Computed values

We ran r2SCAN+rVV10 on the etch step (*O)3Si(CH3) + HF(g) → (*O)2SiF(CH3) + *OH (HF breaking the Si-O back bond) on α-cristobalite SiO2(101) surface with 4.9 Si-CH3 groups per nm² (cell area 1.63 nm²) (remark: the saddle covers only a later part of the step; charges from the smooth valence density) and found that its net charge of the gas-derived atoms at the transition state from Bader analysis is -0.17 e.